| Compound | Space group | Theory | Cohesive energy (Ec) [eV atom⁻¹] |
|---|---|---|---|
| B11 TiAg | P4/nmm | r²SCAN+rVV10 | 4.10 |
| CuFeS2 | I-42d | r²SCAN | 4.15 |